According to DFT-r2SCAN, Pt2Si (platinum silicide) (P-62m) has an rms group velocity of electrons at the Fermi energy of 6.98 10⁵ m/s, an ωp (E ∥ a) of 3.62 eV, an ωp,b of 3.62 eV and a c-axis plasma energy ħω_p of 4.54 eV. According to DFT-r2SCAN, Ti3C2N (P-3m1) has an rms group velocity of electrons at the Fermi energy of 6.66 10⁵ m/s, an ωp (E ∥ a) of 5.41 eV, an ωp,b of 5.41 eV and a c-axis plasma energy ħω_p of 4.21 eV.